First-principles data

When a 5-atom Re cluster on Ag(111) (lowest flat-lying form) is calculated with r2SCAN+rVV10 (remark: the flat form isn't level), the minimum intra-cluster Re-Re bond length is 2.27 Å, the closest contact with a surface Ag atom is 2.69 Å, the q_B(cluster) is 0.41 e, the net Hirshfeld spin moment of the cluster is 0.3 μB and the adhesion energy from a single-point free-cluster reference at the supported geometry (positive if bound) is 8.29 eV.
When Re_3 cluster on an h-BN monolayer (lowest-energy 3D or upright configuration) is calculated with r2SCAN+rVV10, the minimum intra-cluster Re-Re bond length is 2.17 Å, the closest contact with a surface B atom is 2.27 Å, the q_B(cluster) is 0.17 e, the net Hirshfeld spin moment of the cluster is 1.1 μB and the adhesion energy from a single-point free-cluster reference at the supported geometry (positive if bound) is 1.55 eV.